According to PBEsol, tetragonal CaGaPbPt2 (P4/nmm) (-2.4% (001) biaxial strain) has a calculated band gap of 0.0 eV.